gaseous Ni(OAc)2⁻, anion of: bis(acetato)nickel
functional: ωB97M-V//ωB97X-D3(BJ)
multiplicity of the most stable spin state: 2

a-Si₃N₄ surface bearing 4.3 NH₂ groups and 4.3 NH groups per nm², reaction N-H* + Ru(tmm)(CO)3 → N-Ru(CO)3(tmm·H)* (Ru(tmm)(CO)3 = tricarbonyl(trimethylenemethane)ruthenium) at a full inhibitor layer of HCOOH (bound by HCOOH + NH2* → CHO2* + NH3; 4.3 per nm²), supercell area 1.16 nm², p_gas = 10 Pa
functional: transition-state theory on ωB97M-V//r²SCAN+rVV10
remark: not checked against measurements; from a constrained structure, not a true saddle; its edge-sharing tetrahedra may be unusually reactive; one patch of a glass that a learned potential made; the slab has a lower form; the true top may be higher; with estimated vibrations
Ea(from adsorbed state, 250 °C) in the Arrhenius rate law: 1.56 eV
log10 of the rate constant from the adsorbed state in s⁻¹ at 250 °C: -1.8
log10(k_−1/s⁻¹) for the reverse step at 250 °C: 1.2
log10(forward TOF / s⁻¹) at 250 °C, without the back reaction: -9.8

reaction Sc(SiH₃)Cl₂(g) + e⁻ → Sc(SiH₃)Cl⁻(g) + Cl(g)
functional: B2GP-PLYP-D3(BJ)//ωB97X-D3(BJ)
remark: not checked against measurements
0 K thermochemical threshold energy: 3.87 eV

free-standing (011) slab of monoclinic (P21/c) Hf₀.₅Zr₀.₅O₂ with 4 cation layers, layered order with Hf and Zr each on every other plane, no surface passivation
functional: r²SCAN+rVV10
remark: not checked against measurements
surface stress fxx (x along the 5.11 Å cell edge, tensile > 0): -2.15 N/m
surface stress component perpendicular to the 5.11 Å axis (positive in tension): 1.60 N/m
magnitude of the surface stress fxy (x along the 5.11 Å cell edge): 0.47 N/m

wurtzite ZnO (P63mc), Ta on Zn's site, charge +3
functional: HSE06
on-site IFC of Ta (softest axis): 43.0 eV/Å²
on-site IFC of Ta (intermediate axis): 49.8 eV/Å²
on-site force constant of Ta along the stiffest direction: 49.8 eV/Å²

hydroxylated β-Ga₂O₃ substrate, (010) face, OH site density 5.8 nm^-2 (terminal) and 5.8 nm^-2 (bridging), reaction O-H* + Si2Cl6 → O-Si(SiCl3)Cl2* + HCl (first ligand exchange; SiCl3 = trichlorosilyl), A = 1.37 nm² per surface cell
functional: r²SCAN+rVV10
ΔZPE‡ (transition state minus adsorbed state): -0.02 eV
difference in zero-point energy between the transition state and the separated reactants: -0.01 eV
zero-point energy correction to the adsorption energy before reaction: 0.01 eV
ZPE(separated products) − ZPE(separated reactants): -0.12 eV

homonuclear pair of neutral titanium atoms in isolation, lowest state found, referenced to the free atoms
functional: scalar-relativistic Hartree-Fock
remark: not checked against measurements
interatomic potential energy U(r) at r = 1.8 Å: 5.142 eV

rearranged hexagonal La₂O₃(0001) surface, hydroxylated with OH groups, with 2.5 F/nm² substituted one-for-one for OH, removal of one surface atom as LaF3(g), surface area of 1.20 nm² per cell
functional: RPBE//r²SCAN+rVV10
remark: not checked against measurements; an upper bound
removal energy at the easiest site found, with any ligands taken from the surface: 3.54 eV

the gas-phase reaction GeH3(NMe2) → GeH3 + NMe2
functional: ωB97M-V//PBE0-D3(BJ)
remark: not checked against measurements
BDE_298: 292.6 kJ mol⁻¹
ΔG_rxn at 298 K and 1 bar: 241 kJ mol⁻¹
ΔG_rxn at 500 K and 1 bar: 206 kJ mol⁻¹
ΔG_rxn at 700 K and 1 bar: 173 kJ mol⁻¹

H_i in a melt-quenched a-InGaZnO₄ model, dT/dt = -270 K/ps during the quench, site average
functional: r²SCAN + transition-state theory
remark: a learned potential made the glass; not checked against measurements; in r2SCAN it would probably ionise first at some sites
log10(k/s⁻¹) of the lowest-barrier metal-to-metal H hop at 100 °C, q = -1: 2.1
log10(k/s⁻¹) of the lowest-barrier metal-to-metal H hop at 250 °C, q = -1: 5.2
log10(k/s⁻¹) of the lowest-barrier metal-to-metal H hop at 400 °C, q = -1: 7.0

zinc-blende AlAs (F-43m), Ni on Al's site
functional: DD-RSH-CAM
remark: this charge state isn't settled
nearest-neighbor Ni-As distance (charge state 0): 2.45 angstrom
magnitude of the Ni displacement from its lattice site for defect charge 0: 0.12 angstrom
nearest-neighbor Ni-As distance (charge state -1): 2.46 angstrom
magnitude of the Ni displacement from its lattice site for defect charge -1: 0.10 angstrom

SiH₂F* → SiHF* + H* step on the Si-terminated IrSi(011) slab (axes b < a < c)
functional: RPBE//rev-vdW-DF2
remark: not checked against measurements
ΔE_rxn (species adsorbed separately): -0.24 eV